| compound | system | functional | remark | C_Q (e²qQ/h) of ¹⁷O [MHz] | quadrupolar asymmetry |
|---|---|---|---|---|---|
| low-density amorphous structure of InGaZnO4 at 4.75 grams per cubic centimetre | O atom (bonded to 2 In and 1 Zn at 1.95 to 2.09 Å), defect-free, quenched sample 4 | DFT-r2SCAN | such values missed their lab check; a learned potential made the glass | 5.48 | 0.55 |